{"compound": "alpha-IrV", "method": "DFT (PBEsol)", "vt (polycrystal) [km s⁻¹]": 2.924, "Debye temperature derived from elastic moduli [K]": 410.3}